Formula & Space group & Case & Theory & Remark & top zone-centre optical mode [cm⁻¹] \\
\hline
ordered Cd$_{0.75}$Zn$_{0.25}$Te & Amm2, No. 38 & under uniaxial strain of +3% in the [100] direction, other dimensions fixed & PBE0-1/3 & without LO-TO splitting & 157 \\